formula  space group  system  theory  result
orthorhombic SnClI  Pnma, No. 62  under uniaxial strain of -0.5% in the [010] direction  rev-vdW-DF2  volume 31.1 A^3/atom
ilmenite-type CaSnO3  -  -  HSE12s  calculated direct gap E_g,dir 5.346 eV